| Compound | Space group | Functional | Atomic volume [Å^3/atom] |
|---|---|---|---|
| Ag4SrBa3Se6 | Cm | HSE06 hybrid DFT | 28.0 |